Simulation summary

- Al3Ni–amorphous Al2O3 interface: r2SCAN with HSE06 band edges (remark: a learned potential made the glass; doubtful) p-type SBH 4.693 eV